When Ta2Si (P-3m1, #164) (-1% (10-10) biaxial strain) is calculated with DFT-HSE06, the volume per atom is 17.4 Å^3/atom.

When Ca9Te2Se (C2/m) is calculated with MACE-MPA-0 (machine-learned potential), the lowest zone-center optical phonon frequency (negative if imaginary) is 44.05 cm⁻¹.

We ran OFR2 on Y2ScInO (P4/mmm) and found that its formation energy per atom is -1.52 eV atom⁻¹.

When GaB3P3Sb (Cm, #8) is calculated with MS-B86bl, the volume per atom is 15.3 Å^3/atom.

When BaPdSiGe2 (I4mm) is calculated with WC, the average DOS within approximately ±0.2 eV of the Fermi level is 0.396 states/eV per atom.

We ran DFT-HSE06 on alpha-Ta2C (P-3m1, #164) (strained +2.4% in shear between [11-20] and [1-100]) (remark: without LO-TO splitting) and found that its highest Γ-point phonon frequency is 697 cm⁻¹.

We ran DFT-r2SCAN on Rb6Cl2I3Br (C2, #5) and found that its volume per atom is 44.2 Å^3/atom.

We ran PET-MAD-S 1.6 (machine-learned potential) on InAlPSb (Pmc21, #26) and found that its VRH shear modulus G is 27.48 GPa, its polycrystalline Young's modulus (Hill) is 71.10 GPa, its maximum phonon frequency at Γ (simulation cell) is 415.9 cm⁻¹, its VRH Poisson's ratio is 0.294, its Vickers hardness predicted by an empirical model is 4.149 GPa and its longitudinal wave speed cL in a polycrystal is 4.580 km/s.

When LaGaAl (Amm2, #38) is calculated with PET-OMat-S (machine-learned potential), the Debye temperature from elastic constants is 340.6 K.

When In3SbSe2 (I4/mmm, #139) is calculated with DFT-PBEsol, the volume per atom is 25.4 Å^3/atom.

When CdRhPdZn (F-43m, #216) (keeping the MgRhPdZn lattice) is calculated with DFT (LDA), the lowest zone-center optical phonon frequency (negative if imaginary) is 184.9 cm⁻¹.

We ran r2SCAN+D4 on wurtzite-derived Zn2PN3 and found that its average ε∞ is 5.020 and its direction-averaged n(0) is 2.240.